[GGA-PBEsol] rhombohedral Hf5TiN6 (R32, no. 155), Pb_Hf center (site 1 of 2), 1 of 20 replaced (remark: doubtful: two programs disagree under PBEsol): substitution energy = 7.25 eV
[GGA-PBEsol] trigonal In6N4PAs (P3m1, no. 156), C_N center (site 3 of 4), 1 of 12 replaced: substitution energy = 2.18 eV
[GGA-PBEsol] orthorhombic LiAlSi2O6 (C222, no. 21), Ge_Al center, 1 of 4 replaced: substitution energy = 5.85 eV
[GGA-PBEsol] trigonal Ga7AlN5As3 (P3m1, no. 156), In_Ga center (next to 1 N), 1 of 14 replaced: substitution energy = 1.74 eV
[r2SCAN+rVV10] tetragonal YFeC (P4_2/mmc, no. 131), La_Y center, 1 of 8 replaced: substitution energy = 0.79 eV
[PET-OMat-S (machine-learned potential)] orthorhombic BaCaZnSb2 (Cmc2_1, no. 36), Te_Sb center (8-fold site), 1 of 12 replaced: substitution energy = -0.70 eV
[PET-MAD-S 1.6 (machine-learned potential)] tetragonal Mg2Ge (P4/nmm, no. 129), Cd_Mg center (12-fold site), 1 of 16 replaced: substitution energy = 0.53 eV
[MACE-MPA-0+D3(BJ) (machine-learned potential)] 2H-MoSe2, Ge_Mo center, 1 of 8 replaced: substitution energy = 3.71 eV
[WC] monoclinic Ca5ZnO6 (C2/m, no. 12), In_Ca center (site 3 of 3), 1 of 20 replaced (remark: doubtful: it includes the strain energy of another functional's geometry): substitution energy = 4.85 eV
[HSE] Al4As3Sb (I-42m), S substituting for As (site 1 of 2), 1 in 15: substitution energy = 0.69 eV
[PET-OMAD-S (machine-learned potential)] tetragonal BaTaRuAs2 (I-4m2, no. 119), Al_As center, 1 of 10 replaced: substitution energy = 1.82 eV
[rMS-RPBEl] 15R-ZnS, Te_S center (site 1 of 5), 1 of 15 replaced (remark: doubtful: it includes the strain energy of another functional's geometry): substitution energy = 0.95 eV